Simulation summary

At the DFT (r2SCAN) level, Ti₃V₂Sn₃ intermetallic in P6₃/mcm shows a volume of 18.2 Å³ per atom. At the DFT (r2SCAN) level, MnCoIr₂ intermetallic in P4/mmm shows a density of 15.56 g/cm³, a cohesive energy of 5.71 eV/atom and a states at Fermi level of 0.687 per eV per atom. At the DFT (PBE) level, vanadium selenide (V₃Se₇) in C2/m shows a density of 5.18 g/cm³, an energy above competing phases of 39 meV/atom, a cohesive energy of 4.06 eV/atom and a states at Fermi level of 0.57 per eV per atom. According to r2SCAN+rVV10, LuSbTe in P4/nmm has a bulk modulus of 70 GPa. According to r2SCAN+U, rubidium copper titanium fluoride (Rb₂CuTi₂F₁₂) in P1̄ has a density of 3.69 g/cm³ and an energy above competing phases of 29 meV/atom. At the HSEsol level, strontium zinc arsenide (SrZn₂As₂) in I4/mmm shows an energy of formation of -0.72 eV per atom. According to r2SCAN+rVV10, Na2PdP2 in P21/c has a density of 4.00 g/cm³, an energy above competing phases of 13 meV/atom and a cohesive energy of 3.33 eV/atom. According to DFT (r2SCAN), lanthanum metaborate in R3 has a net moment of 0.00 μB per atom. According to r2SCAN+U, nickel oxide (Ni₉O₁₀) in C2/m has a largest atomic moment of 1.66 μB, a magnetisation of 0.00 T and a lead of parallel spins over the best other order of -64 meV per magnetic atom. At the DFT (r2SCAN) level, Ba₂Mn₃AsP₃ in Imm2 shows an energy of formation of -1.03 eV per atom. According to the Bethe-Salpeter equation (on r2SCAN's bands), calcium mercury oxide (CaHgO₂) in R3̄m has a binding energy of the lowest singlet exciton by the Bethe-Salpeter equation of 0.869 eV and a height of the lowest singlet exciton above the lowest triplet of 428.6 meV. According to r2SCAN+rVV10, ArCr₂CF₂ in P3̄m1 has a theoretical band gap of 1.99 eV. At the r2SCAN+rVV10 level, cesium magnesium iron selenide (CsMgFeSe₃) in Cmcm shows a lead of parallel spins over the best other order of -220 meV per magnetic atom. At the RPBE against the same mixture level, CrO3 in Ama2 (compare: mixture) shows an energy in RPBE above the mixture of its competing phases of -299 meV per atom. At the DFT (r2SCAN) level, delta-Pd₂Al₃ shows a net moment of 0.00 μB per atom. At the r2SCAN+rVV10 level, Hf2BTe2 in R-3m shows a density of 9.24 g/cm³, an energy above competing phases of 172 meV/atom, a cohesive energy of 5.72 eV/atom and a states at Fermi level of 0.24 per eV per atom. At the rev-vdW-DF2 level, zirconium beryllium phosphide (Zr₂BeP₂) in P6₃/mmc shows an energy of formation of -1.10 eV per atom. At the DFT (r2SCAN) level, tungsten manganese boride (W₄MnB₃) in I4/mcm shows a net moment of 0.00 μB per atom. At the r2SCAN+U level, cobalt tungsten chloride (Co₂WCl₇) in P2/c shows a volume of 27.8 Å³ per atom. According to DFT (r2SCAN), Ti₆BeGa₂ intermetallic in P6̄2m has an energy of formation of -0.30 eV per atom. At the DFT (r2SCAN) level, lithium barium antimonide (LiBaSb) in Pnma shows a density of 4.75 g/cm³, an energy above competing phases of 10 meV/atom and a cohesive energy of 3.19 eV/atom. According to DFT (r2SCAN), lithium silver selenide (Li₇Ag₅Se₆) in C2 has a density of 5.02 g/cm³, an energy above competing phases of 18 meV/atom and a cohesive energy of 3.12 eV/atom. At the r2SCAN+rVV10 level, Ba2CuHgO4 in P4/mmm shows an energy of formation of -1.88 eV per atom. At the DFT (r2SCAN) level, KCuF3 in Pm-3m shows an energy of formation of -2.37 eV per atom.